PBEsol run on L11 PtCu (space group R-3m), at 3 GPa finished: DOS within ~0.2 eV of EF = 0.423 states/eV per atom, avg. Fermi velocity vF = 7.420 10⁵ m/s
optB88-vdW run on ZnCuTi4 (space group No. 123) finished: DOS within ~0.2 eV of EF = 0.957 states/eV per atom
PBEsol run on MnW3Ta2 (space group No. 166), cell parameters taken from Ta2V3Mn finished: DOS within ~0.2 eV of EF = 1.175 states/eV per atom
HISS run on niobium gallium carbide MAX phase, +1.5% equibiaxial strain in (0001) finished: DOS within ~0.2 eV of EF = 0.335 states/eV per atom, strain energy Es = 5.501 meV/atom, average of the two in-plane principal stresses (tension taken as positive) = 3.753 GPa
HISS run on SnCdRhRu (space group No. 216) finished: DOS within ~0.2 eV of EF = 0.229 states/eV per atom, avg. Fermi velocity vF = 9.973 10⁵ m/s, arithmetic mean of the Voigt and Reuss shear moduli = 96.55 GPa, E_VRH = 248.9 GPa, elastic tensor component C11 = 306.2 GPa, elastic tensor component C12 = 141.8 GPa
WC run on Ti2VMoC4 (space group R3m) finished: DOS within ~0.2 eV of EF = 0.458 states/eV per atom
SCAN run on Cu4NbMg (space group No. 216) finished: DOS within ~0.2 eV of EF = 0.690 states/eV per atom
PBEsol run on VCrPt4 (space group Pmmm), -3% uniaxial strain along [010] finished: DOS within ~0.2 eV of EF = 0.780 states/eV per atom, electron spin polarization in an energy window around EF = 11.81 %, maximum local spin moment = 1.140 μ_B, strain energy Es = 9.262 meV/atom, uniaxial normal stress (compression negative) = -6.870 GPa
BEEF-vdW run on ZnLaSi3 (space group No. 119) finished: DOS within ~0.2 eV of EF = 0.477 states/eV per atom
LDA run on RuNbZr (space group No. 107) finished: DOS within ~0.2 eV of EF = 0.448 states/eV per atom, avg. Fermi velocity vF = 5.426 10⁵ m/s
r2SCAN run on YMn2Ga2 (space group I4/mmm) (remark: not the ground state) finished: DOS within ~0.2 eV of EF = 0.596 states/eV per atom, electron spin polarization in an energy window around EF = -6.15 %, maximum local spin moment = 3.871 μ_B
LDA run on CoPt2Fe2 (space group I4mm) finished: DOS within ~0.2 eV of EF = 0.870 states/eV per atom, electron spin polarization in an energy window around EF = -44.35 %, maximum local spin moment = 2.901 μ_B
LDA run on Sc2ZrZn (space group P4mm) finished: DOS within ~0.2 eV of EF = 1.361 states/eV per atom, avg. Fermi velocity vF = 1.776 10⁵ m/s
r2SCAN run on PbCu2S2Se (space group No. 44) finished: DOS within ~0.2 eV of EF = 0.624 states/eV per atom
PBEsol run on MoW2Nb2Ta (space group No. 65) finished: DOS within ~0.2 eV of EF = 0.657 states/eV per atom, arithmetic mean of the Voigt and Reuss shear moduli = 88.77 GPa, E_VRH = 238.0 GPa, ν (Hill average) = 0.341, polycrystalline P-wave velocity = 5.120 km/s, transverse sound velocity vt of the polycrystalline aggregate = 2.516 km/s
r2SCAN run on MoIn4 (space group Im-3m) finished: DOS within ~0.2 eV of EF = 0.076 states/eV per atom
HSE06 run on PdTa (space group No. 129) finished: DOS within ~0.2 eV of EF = 0.336 states/eV per atom, avg. Fermi velocity vF = 7.212 10⁵ m/s
r2SCAN run on RhPt3Ca2 (space group No. 166) finished: DOS within ~0.2 eV of EF = 0.366 states/eV per atom, orientationally averaged unscreened plasma frequency = 4.161 eV, ab-plane unscreened plasma frequency = 4.194 eV, intraband plasma frequency ωp (E ∥ c) = 4.095 eV, product of resistivity and electron mean free path, averaged over directions = 18.48 10⁻¹⁶ Ω m², bulk resistivity × MFP, basal plane = 18.24 10⁻¹⁶ Ω m²
optB86b-vdW run on tetraindium triselenide (In4Se3) (space group No. 166), cell parameters taken from In4Te3 finished: DOS within ~0.2 eV of EF = 0.482 states/eV per atom
MVS run on Mo5Sc (space group No. 65) finished: DOS within ~0.2 eV of EF = 0.541 states/eV per atom
r2SCAN+rVV10 run on La5Ag (space group P4/mmm), +3% biaxial strain in the (110) plane, other dimensions held finished: DOS within ~0.2 eV of EF = 1.488 states/eV per atom, strain energy Es = 11.18 meV/atom, average of the two in-plane principal stresses (tension taken as positive) = 1.608 GPa
HSE06 run on MoRuNb2 (space group No. 12) finished: DOS within ~0.2 eV of EF = 0.561 states/eV per atom, avg. Fermi velocity vF = 6.508 10⁵ m/s
SG4 run on GeSi8C (space group No. 160), at 8 gigapascals finished: DOS within ~0.2 eV of EF = 0.111 states/eV per atom
r2SCAN run on AuCu2In (space group Pmmm), on the lattice of AuAg2In finished: DOS within ~0.2 eV of EF = 0.305 states/eV per atom, avg. Fermi velocity vF = 11.51 10⁵ m/s, orientationally averaged unscreened plasma frequency = 8.217 eV, product of resistivity and electron mean free path, averaged over directions = 9.167 10⁻¹⁶ Ω m²